Calculated properties

| Formula | Space group | Case | Theory | Quadrupole coupling eQVzz/h of ⁶⁷Zn [MHz] | Net spin on the atom (in its Voronoi cell) [electrons] |
|---|---|---|---|---|---|
| monoclinic indium gallium zinc oxide (InGaZnO₄) | P2/m, monoclinic | zinc antisite on the indium site, Ga and Zn ordered in rows, charge 0, spin 1/2, on the In site with 6 O at a mean 2.19 Å, about C2h symmetry, nucleus: Zn with 6 O at 2.04 to 2.29 Å, part of the defect, 2.04 Å from the atom with the most spin | r2SCAN on HSE06 geometries | 7.04 | 0.096 |
| wurtzite ZnO | P63mc | interstitial N, charge +1, spin 1, about Cs symmetry, nucleus: Zn with 4 O at 1.92 to 2.13 Å, 2.85 Å from the atom with the most spin | DD-PBE0 on HSE06 geometries | 42.5 | 0.014 |